Computed values

Within HSE03, neutral Vac_Mo in NiPdPtMo (P4mm) (32 atoms/cell) is found to have a density of states within about 0.4 eV of the Fermi level of 0.645 states/eV per atom.